Computed values

[r²SCAN+SOC] KTlCl2 (space group R3m) (remark: doubtful): mean electron mass = 3.62 electron masses
[r²SCAN] tetragonal Sc2CoNiGa10 (space group P4/mmm), neutral carbon in an interstitial position, supercell size: 28 atoms, reference: pure elements: defect formation energy = 1.96 eV
[r²SCAN+rVV10+SOC] rhombohedral Ca4N2BrI(11-20) (space group R-3m), slab thickness = 9.3 Å (remark: doubtful: it includes the strain energy of another functional's geometry): surface energy = 0.92 J/m²
[r²SCAN+SOC] monoclinic LiAuP2 (space group C2/m): mean electron mass = 0.20 electron masses
[PET-OMAD-S (machine-learned potential)] monoclinic HfZr2N2O3 (space group Cm), neutral nitrogen-site vacancy (site 3 of 4), supercell size: 32 atoms, reference: pure elements: defect formation energy = 4.14 eV
[r²SCAN] hexagonal CrB2 (space group P63/mmc), neutral boron-site vacancy (site 3 of 3), supercell size: 48 atoms (remark: doubtful): spin polarisation near the Fermi level = -3.48 %, largest spin moment on one atom = 1.713 μB
[OFR2] BeZn3S4 (space group P-43m): hole mass (harmonic mean over directions) = 0.472 m_e
[BEEF-vdW] hexagonal Sc3FeGa3Sn2(10-10) (space group P-62m), slab thickness = 18.0 Å (remark: doubtful: it includes the strain energy of another functional's geometry): surface energy = 0.92 J/m²